Computed values

Within DD-RSH-CAM, the Ru(i) defect in Al7BN8 [Cm] (ordered phase of the alloy) is found to have a nearest-neighbour Ru–N distance, charge state +4 of 2.01 Å, a nearest-neighbour Ru–N distance, charge state +3 of 1.99 Å, a nearest-neighbour Ru–N distance, charge state +2 of 2.10 Å, a nearest-neighbour Ru–B distance, charge state 0 of 1.80 Å, a nearest-neighbour Ru–B distance, charge state -1 of 1.83 Å and a nearest-neighbour Ru–B distance, charge state -2 of 1.85 Å.